Simulation summary

crystal & space group & case & theory & remark & result & experiment \\
\hline
La3Pd2CuIn3 & P-62m & (10-10) surface, 19.7 Å film & PBEsol & - & work function φ 2.82 eV & - \\
La2NiTiO6 & P21/c & (010) surface, 8.3 Å film & WC & - & ionization energy 4.83 eV & - \\
monoclinic tantalum tungsten molybdenum selenide TaWMoSe$_6$ & Cm, monoclinic & neutral molybdenum on the selenium site (site 3 of 6), cell size N$_{atoms}$ = 27 & LDA & - & density of electronic states g(E) within roughly 0.4 eV on either side of the Fermi level 0.332 states/eV per atom & - \\
orthorhombic Ti-Nb-Ru compound Ti$_5$NbRu$_6$(001) surface & Immm, orthorhombic & film thickness 13.0 Å & r²SCAN+SOC & - & density of electronic states g(E) within roughly 0.2 eV on either side of the Fermi level 0.600 states/eV per atom & - \\
MnAgAl2 & P4/mmm & (110) surface, 5.9 Å film & r2SCAN & doubtful & density of electronic states g(E) within roughly 0.2 eV on either side of the Fermi level 0.450 states/eV per atom; DOS spin polarization near E$_F$ -28.43 % & - \\
perovskite SmVO$_3$(001) surface & - & film thickness 5.4 Å & PBEsol+SOC & - & density of electronic states g(E) within roughly 0.2 eV on either side of the Fermi level 1.462 states/eV per atom; largest local magnetic moment (spin contribution) 5.325 μ_B; magnitude of the largest atomic orbital magnetic moment 1.530 μ_B & - \\
rhombohedral KBiSTe & R3m, rhombohedral & - & HSE06 & - & calculated E$_g$ 2.00 eV & - \\
rhombohedral Ni-Au-Bi compound Ni$_3$AuBi$_8$ & R-3, rhombohedral & - & SG4 & - & density of electronic states g(E) within roughly 0.4 eV on either side of the Fermi level 0.503 states/eV per atom & - \\
tetragonal radium aluminum telluride RaAl$_2$Te$_4$ & I422, tetragonal & yttrium dopant on a radium site, substitution level 1/4 & HSE06 & doubtful & substitutional energy 2.57 eV & - \\
TlSe-type InGaSe$_2$(100) surface & - & film thickness 8.1 Å & r²SCAN+SOC & - & density of electronic states g(E) within roughly 0.2 eV on either side of the Fermi level 0.122 states/eV per atom & - \\
Mn3Sn2 & - & (10-11) film, about 9 Å thick & HSE06 & not the ground state; doubtful: the result may owe much to the strain of another method's geometry & net magnetization 2.10 μB/atom & - \\
β-YF3-type GdF$_3$ & - & - & HSEsol & - & calculated E$_g$ 9.74 eV & GdF3 (Pnma): band gap = 11.0 eV (film) \\
cubic Ir-Pt-Cu-Al compound IrPtCuAl & F-43m, cubic & neutral vacancy on the iridium sublattice, cell size N$_{atoms}$ = 32 & PBEsol & - & density of electronic states g(E) within roughly 0.4 eV on either side of the Fermi level 0.425 states/eV per atom & - \\
NiGaSn & F-43m & Ge substituting for Ga, 1 in 8 & vdW-DF3-opt2 & - & density of electronic states g(E) within roughly 0.4 eV on either side of the Fermi level 0.361 states/eV per atom & - \\
tetragonal Ti-Ir-Al compound TiIr$_4$Al$_5$ & P4/mmm, tetragonal & - & r2SCAN & - & formation energy per atom -0.92 eV/atom & - \\
orthorhombic Ga$_6$NP$_5$ & C222, orthorhombic & neutral phosphorus interstitial, pure-element reservoirs, 24-atom supercell & LDA & doubtful: it includes the strain energy of another functional's geometry & formation energy E$_f$ 2.45 eV & - \\
cubic Ho-Ni-Bi compound HoNiBi(110) surface & F-43m, cubic & film thickness 4.5 Å & r2SCAN & - & ionization energy 3.45 eV & - \\
half-Heusler HfRuSb(110) surface & - & film thickness 17.7 Å & r2SCAN & - & calculated E$_g$ 0.00 eV & - \\
BaSi4O9 & P-6c2 & Ge substituting for O (2-fold site), 1 in 18 & PBEsol & doubtful: two programs disagree under PBEsol & substitutional energy 8.62 eV & - \\
Ti-Bi compound TiBi$_2$ & - & film, in (101) orientation,, t ≈ 9 Å, outermost Bi atoms replaced with Sb & PBEsol & - & density of electronic states g(E) within roughly 0.2 eV on either side of the Fermi level 0.767 states/eV per atom & - \\
cubic AcOH(110) surface & F-43m, cubic & film thickness 8.3 Å & HSE06 & - & ionization energy 4.84 eV & - \\
orthorhombic yttrium germanide YGe$_3$(100) surface & Cmcm, orthorhombic & film thickness 4.0 Å & r2SCAN & - & specific surface energy 0.93 J m⁻² & - \\
orthorhombic thallium phosphide TlP$_5$ & Pmc2$_1$, orthorhombic & silicon dopant on a phosphorus site (site 4 of 8), substitution level 1/20 & HSE06 & doubtful & M$_{tot}$ per cell 0.000 μ_B; largest local magnetic moment (spin contribution) 0.000 μ_B & - \\
tetragonal scandium arsenide Sc$_2$As(001) surface & P4/nmm, tetragonal & film thickness 14.8 Å & r2SCAN & - & density of electronic states g(E) within roughly 0.2 eV on either side of the Fermi level 0.902 states/eV per atom & - \\
HfCo4As2 & P42/mnm & - & PBEsol & without LO-TO splitting & ω$_{max}$(Γ) 337 cm^-1 & - \\
monoclinic Cs-K-Cd-Pb compound Cs$_7$KCd$_4$Pb$_4$ & Cm, monoclinic & closely spaced dopants & LDA & - & calculated electronic gap between occupied and empty levels 0.000 eV & - \\
monoclinic In$_2$AlPSb$_2$ & Cm, monoclinic & magnesium dopant on an aluminum site (next to 2 P and 2 Sb), substitution level 1/6 & PET-MAD-S 1.6 (machine-learned potential) & - & substitutional energy -0.35 eV & - \\
thortveitite-type Sc$_2$Ge$_2$O$_7$ & C2/m, monoclinic & copper dopant on a germanium site, substitution level 1/8 & LDA & - & M$_{tot}$ per cell 1 μ_B; largest local magnetic moment (spin contribution) 0.348 μ_B & - \\
Fe2PdNi & I4/mmm & (100) surface, 7.2 Å film & rMS-RPBEl & - & net magnetization 1.78 μB/atom & - \\
hexagonal Cu-Sn compound Cu$_3$Sn(11-20) surface & P6$_3$/mmc, hexagonal & film thickness 5.5 Å & LDA & doubtful: it includes the strain energy of another functional's geometry & specific surface energy 1.45 J m⁻² & - \\
monoclinic Mg-Co-Ga compound MgCoGa$_2$(010) surface & P2$_1$/c, monoclinic & film thickness 7.1 Å & r2SCAN & doubtful: the average over energy may be far from the value at the Fermi level itself, and can even change the other way & density of electronic states g(E) within roughly 0.2 eV on either side of the Fermi level 0.586 states/eV per atom & - \\
orthorhombic Zr-Ru-Al compound Zr$_5$Ru$_6$Al & Immm, orthorhombic & neutral ruthenium on the zirconium site (site 3 of 3), cell size N$_{atoms}$ = 24 & r2SCAN & - & density of electronic states g(E) within roughly 0.4 eV on either side of the Fermi level 0.455 states/eV per atom & - \\